First-principles data

With RPBE, we obtain for NiAl (Pm-3m) (in biaxial tension in (100), equal strains in the plane, free along its normal) (remark: past the first instability in r2SCAN) an average in-plane true stress at 20% biaxial strain of 24.5 GPa, an average in-plane true stress at 22% biaxial strain of 25.0 GPa, an average in-plane true stress at 24% biaxial strain of 25.1 GPa, an average in-plane true stress at 26% biaxial strain of 25.0 GPa, an average in-plane true stress at 28% biaxial strain of 24.7 GPa and an average in-plane true stress at 30% biaxial strain of 24.2 GPa. Calculations on AsGa (F-43m) (under equibiaxial tensile strain in the (100) plane, relaxed along the normal) with DFT-r2SCAN yield an average in-plane true stress at 22% biaxial strain of 11.7 GPa, an average in-plane true stress at 22.5% biaxial strain of 11.6 GPa and an average in-plane true stress at 23% biaxial strain of 10.1 GPa. Calculations on O2Si (P3121) (α-quartz prototype, biaxial tensile loading, εxx = εyy, σzz = 0, z ⊥ (0001)) with DFT-r2SCAN (remark: past the first instability in r2SCAN) yield an average in-plane true stress at 34% biaxial strain of 50.4 GPa, an average in-plane true stress at 36% biaxial strain of 53.4 GPa, an average in-plane true stress at 38% biaxial strain of 55.8 GPa and an average in-plane true stress at 39% biaxial strain of 55.9 GPa. Calculations on W (Im-3m) (in biaxial tension in (111), equal strains in the plane, free along its normal) with DFT-r2SCAN (remark: past the first instability in r2SCAN) yield an average in-plane true stress at 24% biaxial strain of 50.8 GPa. Calculations on AlN (P63mc) (wurtzite phase, (11-20) biaxial tension, equal in-plane strains, zero stress normal to the plane) with RPBE yield an average in-plane true stress at 0.8% biaxial strain of 3.07 GPa, an average in-plane true stress at 2% biaxial strain of 7.58 GPa, an average in-plane true stress at 4% biaxial strain of 14.7 GPa, an average in-plane true stress at 6% biaxial strain of 20.9 GPa, an average in-plane true stress at 8% biaxial strain of 26.3 GPa and an average in-plane true stress at 10% biaxial strain of 30.5 GPa. Calculations on Cu (Fm-3m) (under equibiaxial tensile strain in the (100) plane, relaxed along the normal) with DFT-r2SCAN yield an average in-plane true stress at 0.8% biaxial strain of 1.02 GPa, an average in-plane true stress at 2% biaxial strain of 2.19 GPa, an average in-plane true stress at 4% biaxial strain of 3.31 GPa, an average in-plane true stress at 5% biaxial strain of 3.48 GPa, an average in-plane true stress at 6% biaxial strain of 3.40 GPa and an average in-plane true stress at 8% biaxial strain of 2.58 GPa. With DFT-r2SCAN, we obtain for Ge (Fd-3m) (under equibiaxial tensile strain in the (100) plane, relaxed along the normal) an average in-plane true stress at 12% biaxial strain of 9.74 GPa, an average in-plane true stress at 14% biaxial strain of 10.3 GPa, an average in-plane true stress at 16% biaxial strain of 10.5 GPa, an average in-plane true stress at 17.3% biaxial strain of 10.7 GPa, an average in-plane true stress at 18% biaxial strain of 10.7 GPa and an average in-plane true stress at 19% biaxial strain of 10.4 GPa. Calculations on AlRu (Pm-3m) (under equibiaxial tensile strain in the (110) plane, relaxed along the normal) with RPBE (remark: past the first instability in r2SCAN) yield an average in-plane true stress at 8% biaxial strain of 19.2 GPa, an average in-plane true stress at 10% biaxial strain of 20.7 GPa, an average in-plane true stress at 11.1% biaxial strain of 20.9 GPa, an average in-plane true stress at 12% biaxial strain of 20.8 GPa, an average in-plane true stress at 13% biaxial strain of 20.2 GPa and an average in-plane true stress at 14% biaxial strain of 19.0 GPa. Calculations on CoSi2 (Fm-3m) (cubic fluorite phase, isotropic in-plane tensile strain in (111), stress-free along the normal) with DFT-PBEsol (remark: past the first instability in r2SCAN) yield an average in-plane true stress at 18% biaxial strain of 31.8 GPa, an average in-plane true stress at 20% biaxial strain of 31.9 GPa, an average in-plane true stress at 22% biaxial strain of 31.6 GPa and an average in-plane true stress at 24% biaxial strain of 19.2 GPa. Calculations on CSi (P63mc) (4H polytype, (0001) biaxial tension, equal in-plane strains, zero stress normal to the plane) with RPBE yield an average in-plane true stress at 12% biaxial strain of 38.8 GPa, an average in-plane true stress at 14% biaxial strain of 40.9 GPa, an average in-plane true stress at 16% biaxial strain of 42.3 GPa, an average in-plane true stress at 18% biaxial strain of 43.0 GPa, an average in-plane true stress at 20% biaxial strain of 43.1 GPa and an average in-plane true stress at 22% biaxial strain of 42.7 GPa. Calculations on Ga2O3 (C2/m) (β-Ga2O3-type structure, b < c < a, β = 104°, equibiaxial tensile strain in the (100) plane, relaxed along the plane normal) with RPBE yield an average in-plane true stress at 0.8% biaxial strain of 1.61 GPa, an average in-plane true stress at 2% biaxial strain of 3.86 GPa, an average in-plane true stress at 4% biaxial strain of 7.12 GPa, an average in-plane true stress at 5% biaxial strain of 8.39 GPa and an average in-plane true stress at 6% biaxial strain of 9.43 GPa. Calculations on Mo (Im-3m) (under equibiaxial tensile strain in the (111) plane, relaxed along the normal) with RPBE yield an average in-plane true stress at 0.8% biaxial strain of 2.97 GPa, an average in-plane true stress at 2% biaxial strain of 7.30 GPa and an average in-plane true stress at 4% biaxial strain of 14.0 GPa. Calculations on Ir (Fm-3m) (under equibiaxial tensile strain in the (110) plane, relaxed along the normal) with RPBE (remark: past the first instability in r2SCAN) yield an average in-plane true stress at 8% biaxial strain of 37.5 GPa, an average in-plane true stress at 10% biaxial strain of 41.5 GPa, an average in-plane true stress at 12% biaxial strain of 43.8 GPa, an average in-plane true stress at 14% biaxial strain of 44.6 GPa, an average in-plane true stress at 16% biaxial strain of 44.0 GPa and an average in-plane true stress at 18% biaxial strain of 42.4 GPa. With RPBE, we obtain for Al (Fm-3m) (in biaxial tension in (100), equal strains in the plane, free along its normal) an average in-plane true stress at 0.8% biaxial strain of 0.78 GPa, an average in-plane true stress at 2% biaxial strain of 1.83 GPa, an average in-plane true stress at 4% biaxial strain of 3.31 GPa, an average in-plane true stress at 6% biaxial strain of 4.67 GPa, an average in-plane true stress at 8% biaxial strain of 5.80 GPa and an average in-plane true stress at 8.7% biaxial strain of 5.94 GPa. With DFT-r2SCAN, we obtain for LiO3Ta (R3c) (LiNbO3 prototype, isotropic in-plane tensile strain in (10-10), out-of-plane dimension relaxed) an average in-plane true stress at 0.8% biaxial strain of 2.42 GPa, an average in-plane true stress at 2% biaxial strain of 5.78 GPa and an average in-plane true stress at 4% biaxial strain of 10.3 GPa.